Computed values

When the reaction C5H9O2* + H* → tBuCOOH at a full inhibitor layer of pivalic acid (bound by tBuCOOH + NH2* → C5H9O2* + NH3; 3.4 per nm²) on amorphous Si3N4, surface groups: 4.3 NH2/nm² + 4.3 NH/nm² (1.16 nm² surface unit cell) is calculated with transition-state theory on r2SCAN+rVV10 (remark: this method missed its lab check on layers' densities and losses; its edge-sharing tetrahedra may be unusually reactive; one patch of a glass that a learned potential made; the slab has a lower form), the E_a,des of the gaseous product at 250 °C (Arrhenius) is 2.16 eV, the log10 of the pre-exponential factor for product desorption in s⁻¹ at 250 °C is 19.5 and the log10(k_des/s⁻¹) of the gaseous product at 250 °C is -1.3. We ran transition-state theory on ωB97M-V//r2SCAN+rVV10 on the reaction [C4H4N]* + HfCp(NMe2)3 → NMe2* + [C4H4N]Hf(C5H5)(NMe2)2 (HfCp(NMe2)3 = (cyclopentadienyl)tris(dimethylamido)hafnium) at a full inhibitor layer of pyrrole (bound by pyrrole + OH* → C4H4N* + H2O; 3.3 per nm²), less one molecule per cell, on amorphous HfO2 surface with an OH density of 6.7 nm⁻² (cell footprint 1.19 nm², gas pressure set to 10 Pa) (remark: not checked against measurements; one patch of a glass that a learned potential made; with estimated vibrations) and found that its E_a,des of the gaseous product at 250 °C (Arrhenius) is 1.31 eV and its log10(k_des/s⁻¹) of the gaseous product at 250 °C is 7.7.